First-principles data

crystal  space group  case  theory  remark  minimum resonant phonon-scattering frequency, sharp or broad, from the phase shifts δ(ω) [THz]
4H-SiC  -  Se_{C} center, 4H polytype, hexagonal (h) C site, charge +2  r²SCAN + T-matrix  not checked against measurements; the defect's scattering is probably a little low; a charged defect's resonance can depend on the cell's size  5.5
MgO  Fm-3m, cubic  B_{O} center, charge +3, B relaxed off the site, like an interstitial beside a vacancy  r²SCAN + T-matrix  not checked against measurements; the defect's scattering is probably a little low; a charged defect's resonance can depend on the cell's size  4.8
zinc-blende GaAs  F-43m  interstitial Fe, neutral, 2 unpaired electrons  r²SCAN + T-matrix  not checked against measurements; leaves out scattering by the defect's spin or reorientation  3.5
wurtzite AlN  -  Cr_{i} center, charge +3, 3 unpaired electrons  HSE06 (partly with r²SCAN force constants) + T-matrix  not checked against measurements; the defect's scattering is probably a little low; a charged defect's resonance can depend on the cell's size; leaves out scattering by the defect's spin or reorientation  4.5
ZnInGaO4  R3m, rhombohedral  Pt_{Ga} center, ordered model, charge -1, Pt relaxed off the site  PBEsol (partly with r²SCAN force constants) + T-matrix  not checked against measurements; the defect's scattering is probably a little low; a charged defect's resonance can depend on the cell's size; the real, disordered material conducts heat much less well  2.1
wurtzite GaN  P63mc  interstitial Fe, charge +1, 3 unpaired electrons  r²SCAN + T-matrix  not checked against measurements; the defect's scattering is probably a little low; a charged defect's resonance can depend on the cell's size; leaves out scattering by the defect's spin or reorientation  3.6
diamond (C)  -  Ag_{C} center, neutral, 3 unpaired electrons  PBEsol (partly with r²SCAN force constants) + T-matrix  not checked against measurements; leaves out scattering by the defect's spin or reorientation; from a small supercell, whose images affect the defect strongly  5.4
zinc-blende InP  F-43m, cubic  C_{i} center, charge +2  PBEsol (partly with r²SCAN force constants) + T-matrix  not checked against measurements; the defect's scattering is probably a little low; a charged defect's resonance can depend on the cell's size; from a small supercell, whose images affect the defect strongly  1.1
Si-I  -  Co_{Si} center, neutral, 1 unpaired electron  r²SCAN + T-matrix  not checked against measurements; leaves out scattering by the defect's spin or reorientation; rough, as its electronic state depends on the k-points  1.7